DFT-PBE predicts that fcc Cu has a N(E) within ~0.2 eV of E_F of 0.298 states/eV per atom and a mean magnitude of the group velocity on the Fermi surface of 10.91 10⁵ m/s.

PET-MAD-S 1.6 (machine-learned potential) gives GeSi3C3Sn (space group Pmm2) (-3% axial strain in the [100] direction) a ΔE vs. the undeformed cell of 10.72 meV per atom and a uniaxial stress (tension positive) of -8.839 GPa.

DFT-PBE predicts that In3NPAs (space group P3m1) has a N(E) within ~0.2 eV of E_F of 0.120 states/eV per atom.

PBE+D3(BJ) gives the titanium tin sulfide TiSn2S6 (space group P-3m1) ((0001) in-plane biaxial strain of -1.6%) a hole effective mass (harmonic mean over directions) of 0.240 m_e, a ΔE vs. the undeformed cell of 5.814 meV per atom and a mean in-plane stress σ_∥ (positive = tensile) of -2.712 GPa.